Calculated properties

Formula & System & Theory & Remark & Core-level Hf 4f7/2 binding-energy shift (relative to the substrate's own line) [eV] \\
\hline
hydroxylated (001) surface of monoclinic HfO$_{2}$ with 7.6 bridging OH groups per nm² & surface Hf atom (bonded to 6 O; 1.5 Å below the adsorbate-free surface's top heavy atom) beside reacted Zr(NMe2)4 (turned into C8H26N4Zr (with H2 from the slab, on O)), θ = 0.95 nm⁻² & PBEsol ΔSCF on r2SCAN+rVV10 geometries & its lab check passed, but had no case like this; other products may be lower; less sure for a transition metal in a compound & -0.31 \\